First-principles data

Task: estimate the DFT-r2SCAN result for orthorhombic Ti₃Mo₅N₈ [Pmm2].
Answer: unit-cell edge length a 2.863 Å, length of lattice vector b 11.17 Å and cell length c 4.944 Å

Task: estimate the r2SCAN+rVV10 result for monoclinic Sn₂PbGe₅Te₂Se₆ [Cm].
Answer: conduction-band effective mass 0.29 m_e

Task: estimate the MACE-MPA-0 (machine-learned potential) result for V(O)⁰ (next to 2 Zr) in tetragonal Ba₂ZrSnO₆ [P4/mmm] (30-atom cell, from the pure elements).
Answer: formation energy E_f 5.08 eV

Task: estimate the DFT-PBE result for a (100)-oriented matlockite-type SrFCl surface [P4/nmm] (8.3 Å film).
Answer: average nearest-neighbor distance ⟨d_NN⟩ 2.603 Å, vertical distance between the film's topmost and bottommost nuclei 6.404 Å and minimum interatomic distance 2.396 Å

Q: What does DFT-PBEsol give for tetragonal SrEuGe₄ [I-4m2]?
A: The density of electronic states g(E) within roughly 0.4 eV on either side of the Fermi level is 1.182 states/eV per atom, the electron spin polarization in an energy window around E_F is 73.35 % and the highest spin magnetic moment among all atomic sites is 6.522 μB.

Q: What does PBE+D3(BJ) give for a sheet of WSeTe [P-3m1] (4 layers)?
A: The E_vac − E_CBM is 3.45 eV.

Q: What does r2SCAN+D3(BJ)-ATM give for monoclinic Hf₄PtS₈Se₂ [Cm] (remark: doubtful)?
A: The harmonic mean of the directional hole effective masses is 0.407 m_e.

Task: estimate the DFT-PBE result for a (010)-oriented orthorhombic PtPdSi₂ surface [Pmc2₁] (12.2 Å film).
Answer: density of electronic states g(E) within roughly 0.2 eV on either side of the Fermi level 0.448 states/eV per atom